crystal, space group, theory, result, expt.
Br6Cu2Rh, "C2/m, No. 12", r2SCAN+U+rVV10, formation enthalpy -0.49 eV per atom, -
BaSrCoWO6, R3m, r2SCAN+U, hole effective mass in the ab plane 5.1 m₀; effective hole mass along the crystallographic c axis 8.0 m₀, -
AmBaO6SbSr, "P-1, No. 2", r2SCAN, calculated minimum direct band gap 0.59 eV; calculated electronic band gap Eg with SOC included 0.29 eV, -
C9H8CuN4O3, "P-1, No. 2", r2SCAN+rVV10, valence band effective density of states Nv at 300 K 4.5e+20 per cm³; separation of the two highest valence bands in the VBM spin channel 0.16 eV; magnitude of the VBM offset between spin channels 0.12 eV, -
Co2F8SbSr, "P-1, No. 2", r2SCAN+U, DOS at EF 0.55 per eV per atom, -
AgAs2La2MnO2, "P-4m2, No. 115", r2SCAN, unsigned quadrupole coupling constant (QCC) of As 44.1 MHz; highest ν_NQR(As) 23.0 MHz, -
Au2Mg5Pd, "Pbam, No. 55", r2SCAN, reflectance at a wavelength of 450 nm 70 %; reflectance at a wavelength of 550 nm 80 %; reflectance at a wavelength of 633 nm 83 %; reflectance at a wavelength of 650 nm 83 %, -
AuCl6InRb, "C2, No. 5", r2SCAN+rVV10, minimum Au–Cl interatomic distance 2.43 Å; minimum In–Cl interatomic distance 2.43 Å; minimum Rb–Cl interatomic distance 3.21 Å, -
Cu3Si (tricopper silicide), "P63/mmc, No. 194", r2SCAN, imaginary part of the interband dielectric function at 0.5 eV 18; imaginary part of the interband dielectric function at 0.75 eV 7.2; imaginary part of the interband dielectric function at 1 eV 10; imaginary part of the interband dielectric function at 1.25 eV 8.2; imaginary part of the interband dielectric function at 1.5 eV 8.2; imaginary part of the interband dielectric function at 2 eV 7.3, -
FeMn2S4, "Imma, No. 74", r2SCAN, ρλ along the worst axis 79.3 ×10⁻¹⁶ Ω m²; transport spin polarization Pt 100 %, -
RbNaMgCl4, P21/m, r2SCAN + SOC, r²SCAN bandgap including SOC 5.66 eV, -
CaNpO6Zr, "P-31c, No. 163", r2SCAN, separation of the two highest valence bands in the VBM spin channel 0.00 eV; magnitude of the VBM offset between spin channels 0.79 eV, -
CoN2Sr2, "C2/m, No. 12", r2SCAN, TCW -820 K, -
Ag3RbSSe, "C2/m, No. 12", r2SCAN, number of 4p electrons per rubidium atom in filled states 6.0; band center ε_4p − E_VBM of occupied Rb states -11.28 eV; number of 4d electrons per silver atom in filled states 9.8; band center ε_4d − E_VBM of occupied Ag states -3.97 eV; number of 4p electrons per selenium atom in filled states 5.0; band center ε_4p − E_VBM of occupied Se states -2.60 eV, -
AgGa3Sr2Zn4, "P-4m2, No. 115", r2SCAN, real dielectric function ε1(633 nm) -4.0; ε2 at 633 nm 19, -
CTeTi2, "R3m, No. 160", r2SCAN, mean atomic volume 15.1 Å^3/atom, -
KFe4HC13O13, "Cc, No. 9", r2SCAN+rVV10, number of 3p electrons per potassium atom in filled states 6.0; band center ε_3p − E_VBM of occupied K states -13.25 eV; number of 3d electrons per iron atom in filled states 6.9; band center ε_3d − E_VBM of occupied Fe states -2.28 eV; number of 1s electrons per hydrogen atom in filled states 1.1; band center ε_1s − E_VBM of occupied H states -4.27 eV, -
Cl6CsRb2Tl3, "C2/m, No. 12", r2SCAN+rVV10, number of 6p electrons per thallium atom in filled states 0.7; number of 3p electrons per chlorine atom in filled states 5.6; band center ε_3p − E_VBM of occupied Cl states -1.52 eV, -
Na3Ce2SmS6, C2/m, r2SCAN, electron DOS effective mass 1.7 m₀; CB effective density of states at 300 K 5.5e+19 per cm³; energy offset of the next same-spin conduction band 0.04 eV; exchange splitting between the conduction band minima of the two spin channels 0.13 eV; valence-band hole effective mass 47 m₀; effective hole mass for density of states calculations 14 m₀, -
C5H7BrO2Pd, "P-1, No. 2", r2SCAN+rVV10, number of 2p electrons per oxygen atom in filled states 4.4; band center ε_2p − E_VBM of occupied O states -3.90 eV; number of 4p electrons per bromine atom in filled states 5.4; band center ε_4p − E_VBM of occupied Br states -2.17 eV, -
FeI4Li, "P-42c, No. 112", r2SCAN+U+rVV10, average Bader charge of Li 0.89 e; average Bader charge of Fe 1.15 e; average Bader charge of I -0.51 e, -
Cu3MnS2Se2, "C2, No. 5", r2SCAN, "normalized volume derivative of the magnetic moment, (V/M)(dM/dV) 1.21; incompressibility K 71.8 GPa", -
CrSe4Te, "P2/m, No. 10", r2SCAN+rVV10, number of 3d electrons per chromium atom in filled states 4.8; centroid of the occupied Cr 3d PDOS (EF = 0) -2.14 eV; number of 5s electrons per tellurium atom in filled states 1.9; centroid of the occupied Te 5s PDOS (EF = 0) -12.04 eV; number of 5p electrons per tellurium atom in filled states 3.2; number of 4p electrons per selenium atom in filled states 4.4, -
As3Sb2Sc6Te, "C2/m, No. 12", r2SCAN, shear modulus 51.8 GPa; Young's modulus of elasticity 128 GPa; ν 0.24; ρ 5.24 g/cm3; incompressibility K 80.5 GPa; universal anisotropy factor AU 0.49, -
IK5O2Pd, "P4/mmm, No. 123", r2SCAN+rVV10 shifted to the HSE06 gap, "calculated E_onset − Eg 0.30 eV; threshold energy for direct absorption of 10 per micrometer 2.79 eV; linear absorption coefficient (direct transitions, 589 nm) 1.8 per μm; limiting efficiency of a 0.5-micrometre-thick solar cell based on the direct absorption spectrum 15.9 %", -
C24H22N4O8S2, P-1, r2SCAN+rVV10, minimum O–S interatomic distance 1.45 Å, -
Fe3Li6MnO24P6, "P1, No. 1", r2SCAN+U, mean Bader basin volume V_Bader of Li 3.4 Å^3; mean Bader basin volume V_Bader of Mn 8.0 Å^3; mean Bader basin volume V_Bader of Fe 7.6 Å^3; mean Bader basin volume V_Bader of P 2.8 Å^3; mean Bader basin volume V_Bader of O 15.6 Å^3, -
Hf3ZrCo2, Pmc21, r2SCAN, L* (CIELAB colour) 77; CIE 1976 a* coordinate 1; CIE 1976 b* coordinate -3; C* (CIELAB color) 3, -
SrYMnS4, P-1, r2SCAN, stiffness matrix element C11 78.4 GPa; stiffness matrix element C12 19.2 GPa; stiffness matrix element C13 26.9 GPa; stiffness matrix element C22 84.2 GPa; stiffness matrix element C23 24.6 GPa; stiffness matrix element C33 96.1 GPa, -
BaB2O4 (barium borate), "Pbcn, No. 60", r2SCAN, hole effective mass along b 1.6 m₀; effective mass of holes in the a direction 10 m₀; effective hole mass along the crystallographic c axis 23 m₀, -
AuCuGa, "Ama2, No. 40", r2SCAN, stiffness matrix element C44 28.8 GPa; stiffness matrix element C55 32.6 GPa; stiffness matrix element C66 21.7 GPa, -
WO3 (tungstic oxide), "P212121, No. 19", r2SCAN, B0 43 GPa, WO3 (P21/c): bulk modulus 27 GPa